Relaxed structures from a DFT study of CHF3 adsorbed on Si(111), with one Cl on each top Si atom

They can include metastable forms and reference structures, such as a clean host or a free molecule. Learned potentials proposed many of the starting structures, and made any amorphous part.

A slab (CCl9F3H10Si54), relaxed in r2SCAN+rVV10 with the first 27 atoms held:
77
Lattice="11.531 0 0 -5.7655 9.9862 0 0 0 28" pbc="T T F"
H 1.921 1.11 5
H 5.765 1.11 5
H 9.609 1.11 5
H 0 4.439 5
H 3.843 4.439 5
H 7.687 4.439 5
H -1.922 7.767 5
H 1.921 7.767 5
H 5.765 7.767 5
Si 1.922 1.11 6.495
Si 5.766 1.11 6.495
Si 9.609 1.11 6.495
Si 0 4.438 6.495
Si 3.844 4.438 6.495
Si 7.687 4.438 6.495
Si -1.922 7.767 6.495
Si 1.922 7.767 6.495
Si 5.766 7.767 6.495
Si 0 0 7.28
Si 3.844 0 7.28
Si 7.687 0 7.28
Si -1.922 3.329 7.28
Si 1.922 3.329 7.28
Si 5.766 3.329 7.28
Si -3.844 6.657 7.28
Si 0 6.657 7.28
Si 3.844 6.657 7.28
Si 0 0 9.628
Si 3.844 0 9.628
Si 7.689 -0.001 9.628
Si -1.921 3.329 9.629
Si 1.923 3.329 9.628
Si 5.766 3.328 9.628
Si -3.844 6.657 9.629
Si 0 6.657 9.629
Si 3.844 6.658 9.628
Si 0.001 2.219 10.415
Si 3.845 2.219 10.415
Si 7.688 2.218 10.414
Si -1.921 5.547 10.416
Si 1.923 5.547 10.415
Si 5.766 5.548 10.414
Si -3.843 8.877 10.414
Si 0.002 8.877 10.413
Si 3.845 8.876 10.418
Si 0.001 2.217 12.77
Si 3.845 2.219 12.771
Si 7.688 2.216 12.768
Si -1.922 5.549 12.773
Si 1.924 5.549 12.77
Si 5.764 5.549 12.768
Si -3.845 8.877 12.768
Si 0.003 8.877 12.767
Si 3.846 8.875 12.775
Si 1.924 1.109 13.542
Si 5.766 1.109 13.542
Si 9.61 1.109 13.543
Si 0.002 4.437 13.535
Si 3.845 4.437 13.542
Si 7.685 4.435 13.533
Si -1.92 7.771 13.534
Si 1.923 7.767 13.544
Si 5.769 7.765 13.546
Cl 1.923 1.107 15.602
Cl 5.769 1.107 15.602
Cl 9.611 1.112 15.604
Cl 0.015 4.432 15.603
Cl 3.846 4.439 15.602
Cl 7.664 4.431 15.598
Cl -1.914 7.791 15.597
Cl 1.919 7.764 15.604
Cl 5.785 7.757 15.605
H -1.921 5.437 17.504
F -3.497 6.395 18.286
C -2.254 5.914 18.427
F -1.445 6.932 18.749
F -2.255 5.04 19.44

A slab (CCl9F3H10Si54), relaxed in r2SCAN+rVV10 with the first 27 atoms held:
77
Lattice="11.531 0 0 -5.7655 9.9862 0 0 0 28" pbc="T T F"
H 1.921 1.11 5
H 5.765 1.11 5
H 9.609 1.11 5
H 0 4.439 5
H 3.843 4.439 5
H 7.687 4.439 5
H -1.922 7.767 5
H 1.921 7.767 5
H 5.765 7.767 5
Si 1.922 1.11 6.495
Si 5.766 1.11 6.495
Si 9.609 1.11 6.495
Si 0 4.438 6.495
Si 3.844 4.438 6.495
Si 7.687 4.438 6.495
Si -1.922 7.767 6.495
Si 1.922 7.767 6.495
Si 5.766 7.767 6.495
Si 0 0 7.28
Si 3.844 0 7.28
Si 7.687 0 7.28
Si -1.922 3.329 7.28
Si 1.922 3.329 7.28
Si 5.766 3.329 7.28
Si -3.844 6.657 7.28
Si 0 6.657 7.28
Si 3.844 6.657 7.28
Si 0 0 9.628
Si 3.844 0 9.628
Si 7.687 -0.001 9.629
Si -1.922 3.329 9.629
Si 1.922 3.33 9.628
Si 5.766 3.329 9.629
Si -3.844 6.657 9.628
Si 0.001 6.657 9.628
Si 3.843 6.657 9.628
Si 0.001 2.219 10.414
Si 3.844 2.219 10.414
Si 7.688 2.218 10.417
Si -1.921 5.548 10.414
Si 1.922 5.547 10.419
Si 5.765 5.548 10.414
Si -3.843 8.876 10.416
Si 0 8.876 10.415
Si 3.844 8.876 10.414
Si 0.003 2.221 12.768
Si 3.842 2.221 12.769
Si 7.688 2.22 12.774
Si -1.92 5.548 12.769
Si 1.922 5.546 12.776
Si 5.764 5.548 12.768
Si -3.843 8.876 12.771
Si 0 8.874 12.77
Si 3.844 8.873 12.769
Si 1.923 1.108 13.542
Si 5.764 1.108 13.534
Si 9.614 1.108 13.533
Si -0.001 4.437 13.546
Si 3.846 4.438 13.545
Si 7.688 4.442 13.536
Si -1.922 7.766 13.543
Si 1.923 7.766 13.543
Si 5.767 7.766 13.543
Cl 1.923 1.11 15.603
Cl 5.743 1.102 15.602
Cl 9.641 1.103 15.6
Cl -0.012 4.431 15.606
Cl 3.854 4.434 15.605
Cl 7.685 4.454 15.598
Cl -1.92 7.763 15.603
Cl 1.924 7.771 15.605
Cl 5.767 7.763 15.603
H 7.684 1.971 17.484
C 7.841 2.517 18.415
F 9.006 3.178 18.38
F 6.859 3.408 18.61
F 7.864 1.681 19.459

A slab (CCl9F3H10Si54), relaxed in r2SCAN+rVV10 with the first 27 atoms held:
77
Lattice="11.531 0 0 -5.7655 9.9862 0 0 0 28" pbc="T T F"
H 1.921 1.11 5
H 5.765 1.11 5
H 9.609 1.11 5
H 0 4.439 5
H 3.843 4.439 5
H 7.687 4.439 5
H -1.922 7.767 5
H 1.921 7.767 5
H 5.765 7.767 5
Si 1.922 1.11 6.495
Si 5.766 1.11 6.495
Si 9.609 1.11 6.495
Si 0 4.438 6.495
Si 3.844 4.438 6.495
Si 7.687 4.438 6.495
Si -1.922 7.767 6.495
Si 1.922 7.767 6.495
Si 5.766 7.767 6.495
Si 0 0 7.28
Si 3.844 0 7.28
Si 7.687 0 7.28
Si -1.922 3.329 7.28
Si 1.922 3.329 7.28
Si 5.766 3.329 7.28
Si -3.844 6.657 7.28
Si 0 6.657 7.28
Si 3.844 6.657 7.28
Si 0 0 9.628
Si 3.844 0.001 9.627
Si 7.688 0 9.628
Si -1.922 3.328 9.629
Si 1.921 3.328 9.629
Si 5.767 3.328 9.629
Si -3.843 6.657 9.628
Si 0 6.657 9.629
Si 3.844 6.657 9.628
Si 0 2.218 10.417
Si 3.845 2.219 10.415
Si 7.689 2.218 10.417
Si -1.921 5.547 10.416
Si 1.923 5.547 10.415
Si 5.766 5.547 10.415
Si -3.842 8.877 10.413
Si 0 8.877 10.413
Si 3.844 8.876 10.414
Si -0.001 2.218 12.773
Si 3.844 2.217 12.77
Si 7.689 2.218 12.773
Si -1.922 5.547 12.772
Si 1.92 5.546 12.771
Si 5.769 5.547 12.77
Si -3.841 8.878 12.767
Si -0.003 8.878 12.767
Si 3.844 8.877 12.769
Si 1.922 1.109 13.543
Si 5.767 1.109 13.543
Si 9.61 1.107 13.548
Si 0 4.436 13.544
Si 3.845 4.438 13.535
Si 7.689 4.437 13.545
Si -1.921 7.766 13.542
Si 1.92 7.768 13.532
Si 5.769 7.768 13.534
Cl 1.924 1.107 15.603
Cl 5.767 1.108 15.603
Cl 9.612 1.091 15.607
Cl 0.003 4.438 15.605
Cl 3.848 4.423 15.603
Cl 7.687 4.439 15.605
Cl -1.92 7.767 15.602
Cl 1.904 7.785 15.597
Cl 5.791 7.773 15.597
H 3.744 6.607 17.523
F 3.766 8.466 18.27
C 3.996 7.155 18.432
F 5.29 6.992 18.738
F 3.262 6.725 19.465
